compound; theory; remark; result
phi-AgIn2; PBEsol + Boltzmann transport; the same calculation in r2SCAN missed its lab check; "ρph along the a axis at 295 K 9.31 μΩ·cm; ρc(295 K), phonon-limited 10.3 μΩ·cm; direction-averaged phonon-limited resistivity at 295 K 9.63 μΩ·cm"
MgCu2-type Al2Lu; r²SCAN with spin–orbit coupling + Boltzmann transport; the same calculation in r2SCAN missed its lab check; "phonon-limited electrical resistivity at 295 K 20.9 μΩ·cm; phonon-limited electrical resistivity at 373 K 26.9 μΩ·cm; phonon-limited electrical resistivity at 673 K 47.8 μΩ·cm"